- CoPTe [P21/c]: r²SCAN E_f -0.29 eV per atom
- Ta2VN3 (tantalum vanadium nitride) [R32, no. 155]: LDA E_f -1.84 eV per atom